Computed values

Compound & Symmetry & System & Functional & Result \\
\hline
tetragonal NaLiBe$_{2}$As$_{2}$ & #129 & temperature: 300 & Boltzmann equation in PET-MAD, on a structure that the potential relaxed and DFT didn't & κ$_{C}$/(κ$_{P}$ + κ$_{C}$) at 300 K (phonon BTE, ML potential) 3.32 %; Γ$_{4ph}$/Γ$_{total}$ of heat-carrying modes (300 K, BTE, ML potential) 9.7 %; MFP below which phonons contribute 50% of κ$_{lat}$ at 300 K (ML potential, BTE) 15.3 nm; a-axis lattice thermal conductivity at 300 K (BTE, machine-learned potential) 8.41 W m-1 K-1; bb component of the lattice thermal conductivity tensor at 300 K (BTE with MLIP force constants) 8.41 W m-1 K-1; c-axis lattice thermal conductivity at 300 K from the Boltzmann transport equation with a machine-learned potential 2.11 W m-1 K-1 \\
Cd2GaAsS2 & Cmc2_1, No. 36 & (010) surface & r2SCAN+rVV10 & VBM depth below vacuum 5.74 eV \\
CrCl2 & Pnnm & - & DFT (r2SCAN) & ω$_{max}$(Γ) without LO-TO splitting 343 cm⁻¹; strongest IR peak intensity normalized to the sum of all IR intensities 57 %; IR intensity of the strongest mode 224 km/mol per formula unit; total integrated infrared absorption intensity per unit volume 5.63 km/mol per Å³; wavenumber of the most intense infrared absorption band 303 cm⁻¹ \\
AlSb & P42/mnm & (301) surface & r2SCAN+rVV10 & specific surface energy 0.62 J/m2 \\
cubic KAu$_{2}$ & #227 & - & phonons alone in r2SCAN, at 300 K & electron MFP at 300 K from r²SCAN 8.0 nm \\
monoclinic KCdAlTe$_{3}$ & #15 & - & DFT (r2SCAN) & compression modulus 23 GPa \\
rock-salt SrTe & Fm-3m & carriers: holes & PBEsol, with the gap widened to HSE06's & high-frequency dielectric constant with the band gap corrected to the HSE06 value 5.3; total (electronic + ionic) dielectric constant with the gap shifted to that of HSE06 11.6 \\
rhombohedral Ba$_{8}$Hf$_{3}$Zr$_{5}$O$_{24}$ & #166 & - & HSEsol & magnetization M 0.00 μB/atom \\